Computed values

Calculations on ordered NbW$_{0.5}$Mo$_{0.5}$Se$_4$ (Pmm2) with MACE-MPA-0 (machine-learned potential) (remark: doubtful: it includes the strain energy of another functional's geometry) yield a ΔH$_f$ of -0.7 eV/atom.
Calculations on ZrTeO$_5$ (Amm2) with GGA-PBE (remark: doubtful: it includes the strain energy of another functional's geometry) yield a ΔH$_f$ of -1.8 eV/atom.
Calculations on ordered Sn$_{0.5}$Ge$_{1.5}$SiSb$_4$ (Pm) with GGA-PBEsol yield a ΔH$_f$ of 0.2 eV/atom.
Calculations on ZrTa$_2$C$_3$ (Immm) with DFT-LDA (remark: doubtful: it includes the strain energy of another functional's geometry) yield a ΔH$_f$ of -0.8 eV/atom.